With HSE06, we obtain for a barium-on-potassium substitution in Rb2KNbO4 [I-42m, no. 121] (substitution level 1/4) (remark: doubtful: it includes the strain energy of another functional's geometry) a substitutional energy of -0.09 eV.
Calculations on the (010) face of ordered Hg0.4Zn0.6S0.4Te0.6 [Imm2, no. 44] (slab thickness = 4.2 Å) with PBEsol yield a calculated minimum direct energy gap of 1.010 eV.
Calculations on a niobium-on-magnesium substitution in calcium titanate-type magnesium aluminate (substitution level 1/10) with CAM-B3LYP (remark: doubtful) yield a calculated widest gap in the density of states around E_F of 4.976 eV.
With OFR2, we obtain for Hf5Sn4 [P63/mcm, no. 193] a DOS within ~0.4 eV of E_F of 0.524 states/eV per atom.
Calculations on a molybdenum-on-niobium substitution in WC-type niobium nitride [P-6m2, no. 187] (dopant: Mo, 25%) with PBEsol yield a DOS within ~0.4 eV of E_F of 0.267 states/eV per atom.
With MACE-MPA-0 (machine-learned potential), we obtain for NiAgCu4 [P-3m1, no. 164] (remark: without LO-TO splitting) a maximum zone-center phonon frequency (no LO-TO splitting) of 249 cm⁻¹.
Calculations on the (111) face of L12 ytterbium trialuminide (slab thickness = 9.7 Å) with MS-B86bl yield a vacuum work function of 3.51 eV.
Calculations on La6NbO12 [R-3] with HSE06 (remark: doubtful: it includes the strain energy of another functional's geometry) yield a formation energy of -3.29 eV per atom.